Simulation summary

SiClCH3(a) → SiCH3(a) + Cl(a) on the Ru(0001) facet | RPBE//rev-vdW-DF2 | reaction barrier measured from the adsorbed reactant: 0.06 eV
NH3* dissociation to NH2* + H* on C6H6/Mo(110) with 1.1 C6H6 species/nm², 1.75 nm² surface supercell | RPBE//rev-vdW-DF2 | reaction barrier measured from the adsorbed reactant: 0.95 eV | reverse reaction barrier with respect to separately adsorbed products: 1.63 eV